First-principles data

Formula & System & Theory & Remark & Result \\
\hline
bare non-crystalline Al$_{2}$O$_{3}$ & Ti atom (in Cl3Ti; bonded to 3 Cl, and to 2 O of the surface) of reacted TiCl4 (split into Cl3Ti (on Al and O) and Cl (on Al)), coverage 0.90 per nm² & r2SCAN ΔSCF on r2SCAN+rVV10 geometries & not checked against measurements; one small patch, and a learned potential made the glass; other products may be lower; less sure for a transition metal in a compound & initial-state contribution to the Ti 2p3/2 core-level shift relative to Ti bonded to 4 Cl in gas-phase TiCl$_{4}$ 0.40 eV \\
clean TiN(100) & surface Ti atom (bonded to 5 N, and to N of the adsorbate; 0.1 Å below the adsorbate-free surface's top heavy atom) beside intact adsorbed imidazole, coverage 0.86 per nm² & r2SCAN ΔSCF on r2SCAN+rVV10 geometries & its lab check passed, but had no case like this & initial-state contribution to the substrate-referenced titanium 2p3/2 binding-energy shift 0.25 eV \\
clean (110) face of TiO$_{2}$ in the rutile structure & surface Ti atom (bonded to 5 O, and to N of the adsorbate; 1.0 Å below the adsorbate-free surface's top heavy atom) beside the adsorbed product of the step Hf(NMe2)4 → Hf(NMe2)3* + NMe2*, coverage 0.87 per nm² & r2SCAN ΔSCF on r2SCAN+rVV10 geometries & its lab check passed, but had no case like this; the product may have lower forms; less sure for a transition metal in a compound & initial-state contribution to the substrate-referenced titanium 2p3/2 binding-energy shift -0.51 eV \\